Calculated properties

| crystal | space group | method | E$_{f}$ [eV atom⁻¹] |
|---|---|---|---|
| monoclinic RuWO$_{4}$N | C2/c | r2SCAN+rVV10 | -1.5 |